Sn12Si7Ge (Pm) by r2SCAN => Sn3Ge2–Sn3Si2 mixing energy (Cm endmembers as reference) 3.063 meV atom⁻¹
Sn6SiGe3 (Pm) by r2SCAN => Sn3Ge2–Sn3Si2 mixing energy (Cm endmembers as reference) 1.827 meV atom⁻¹